Computed values

r2SCAN meta-GGA predicts that AgGeSbSe3 (space group P31, trigonal) has a computed direct band gap of 1.00 eV.
r²SCAN+rVV10 gives Ba3Ag2Si2Te8 (space group I-42d) a ρ_calc of 5.51 g/cm3, an energy relative to competing phases of 24 meV atom⁻¹ and a cohesive energy E_c of 3.77 eV atom⁻¹.
r²SCAN+rVV10 predicts that Sr2PrY2As4Br (space group P63/mmc, hexagonal) has a ΔH_f of -1.79 eV atom⁻¹.
BSE on r²SCAN predicts that (SF3)(BF4) (space group R3m, rhombohedral) has a S K-edge XLD of 2.12 Mb and an E_CBM − E_peak for the first S K-edge XANES peak (BSE) of 7.9 eV.
r2SCAN meta-GGA gives orthorhombic perovskite BiInO3 (space group Pna21, orthorhombic) a ΔH_f of -1.54 eV atom⁻¹.
r²SCAN+rVV10 gives In2SnSe3 (space group P-3m1, trigonal) a compression modulus of 58 GPa.
DFT (PBEsol) gives AlB2-type MnB2 a phonon-limited resistivity along the most conductive direction at 300 K of 20.89 μΩ·cm, an unsigned mean current spin polarisation with phonon scattering alone of 0.00 % and a largest phonon-limited transport spin polarisation along any direction of 0.00 %.
r²SCAN+rVV10 predicts that Nd2ScInO6 (space group P31m, trigonal) has a ΔH_f of -3.28 eV atom⁻¹.
r²SCAN+rVV10 predicts that CdAl30SiSb32 (space group P-42m, tetragonal) has a ΔH_f of -0.20 eV atom⁻¹.
r²SCAN+rVV10 predicts that Mg2AlN2 (space group P-3m1, trigonal) has a magnetic moment of 0.00 Bohr magnetons per atom.
Boltzmann equation in PET-OMat, on a structure that the potential relaxed and DFT didn't predicts that PaVO5 (space group Pbcm, orthorhombic) (temperature: 300) has a wave-like tunneling fraction of κ_L at 300 K from the Boltzmann transport equation with a machine learning potential of 6.44 %, a fractional four-phonon scattering rate Γ_4/Γ_tot of heat-carrying phonons at 300 K from the Boltzmann transport equation (BTE) using an ML interatomic potential of 6.6 %, a phonon mean free path at 50% cumulative lattice thermal conductivity at 300 K (BTE, machine-learning potential) of 15.0 nm, a BTE-calculated a-axis lattice thermal conductivity κ_L at T = 300 K using a machine learning potential (MLP) of 6.67 W/(m K), a κ_L along b at 300 K (BTE, MLIP) of 4.76 W/(m K) and a c-axis lattice thermal conductivity at 300 K from the Boltzmann transport equation with a machine-learned potential of 5.90 W/(m K).
r²SCAN+U gives MgVO2 (space group R-3m, rhombohedral) a ΔH_f of -2.59 eV atom⁻¹.